pyrite-type PdSe2(111) surface, 7.3 Å thick layer; SevenNet-0 (machine-learned potential); surface energy: 0.23 J/m2
Heusler Ni2MnSn (Fm-3m), (110) surface, 4.2 Å film; PBEsol; surface energy: 1.50 J/m2
FeMnGe2(001) surface (P21, No. 4), 4.7 Å thick layer; PBE; surface energy: 1.08 J/m2
beta-SrSi2 (I41/amd), (100) surface, 8.8 Å film; PBEsol; surface energy: 0.89 J/m2
low quartz (SiO2), (0001)-oriented surface, 11.0 Å thick layer; PBE+D3(BJ) (remark: doubtful: it includes the strain energy of another functional's geometry); surface energy: 2.24 J/m2; vs measured: SiO2 (quartz, P3121): mean surface energy = 0.78 J/m² (powder)
In3PAsSb(010) surface (Imm2, No. 44), 8.7 Å thick layer; PBEsol+D3(BJ) (remark: doubtful: it includes the strain energy of another functional's geometry); surface energy: 0.77 J/m2
YCo2Ge2 (I4/mmm), (100) surface, 7.8 Å film; PET-OMat-S (machine-learned potential); surface energy: 1.65 J/m2
ordered In0.4Ga0.4Al0.2P(11-20) surface (R3m, No. 160), 6.0 Å thick layer; LDA (remark: doubtful: it includes the strain energy of another functional's geometry); surface energy: 0.92 J/m2